We ran PBEsol on Li2RaSe4Ti (I-42m, tetragonal) and found that its volume is 26.2 Å³/atom.
We ran rev-vdW-DF2 on F2Se2W (Cmcm, orthorhombic) (remark: doubtful: two programs disagree under rev-vdW-DF2) and found that its volume is 22.7 Å³/atom.
When V4Ru8Ga3Si (Pmmm) (-3% uniaxial strain along [010]) is calculated with PET-OMat-S (machine-learned potential), the volume is 13.4 Å³/atom.
We ran MACE-MPA-0+D3(BJ) (machine-learned potential) on Al3Ga2P5 (Cm, monoclinic) (-1.5% uniaxial strain along [100]) and found that its volume is 20.1 Å³/atom.
When InLuSc2Se8Tl4 (C2/m, monoclinic) (at 1 GPa) is calculated with r2SCAN, the volume is 26.5 Å³/atom.
We ran r2SCAN on Ba6MoO12W (R-3, rhombohedral) and found that its volume is 18.4 Å³/atom.
We ran HSE06 on Si4AsN3O2 (Cc) (P1 order with 31% unlike pairs) and found that its volume is 13.3 Å³/atom.
When F6NiPb2 (P-3m1, trigonal) is calculated with PBEsol, the volume is 13.0 Å³/atom.